Simulation summary

1. rutile germanium(IV) oxide (space group P4$_{2}$/mnm, #136), Zn at the Ge position (ZnGe), global-minimum configuration found for each charge state: HSE (remark: the supercell may bias an open shell's anisotropy; not checked against measurements) thermodynamic transition level ε(0/-1) relative to the valence band maximum at a hydrostatic volumetric strain of -1.5% 0.381 eV, thermodynamic transition level ε(0/-1) relative to the valence band maximum at a hydrostatic volumetric strain of +1.5% 0.513 eV, defect level E(0/-1) − E$_{v}$, (001) biaxial strain of -2% 0.398 eV, defect level E(0/-1) − E$_{v}$, (001) biaxial strain of +2% 0.499 eV, thermodynamic transition level ε(0/-1) relative to the valence band maximum, uniaxial stress along [100] giving -1% strain 0.449 eV, thermodynamic transition level ε(0/-1) relative to the valence band maximum, uniaxial stress along [100] giving +1% strain 0.462 eV
2. diamond cubic Si (space group Fd-3m), B on Si's site next to a vacancy of Si, in its lowest form at each charge: HSE thermodynamic transition level ε(+1/0) relative to the valence band maximum at a hydrostatic volumetric strain of -1.5% 0.186 eV, thermodynamic transition level ε(+1/0) relative to the valence band maximum at a hydrostatic volumetric strain of +1.5% 0.294 eV, ε(+1/0) − E$_{VBM}$ at +2% (001) biaxial strain, lowest-energy orientation 0.093 eV, (+1/0) charge transition level above the VBM at +1% strain under uniaxial stress along [110], most favorable defect orientation 0.208 eV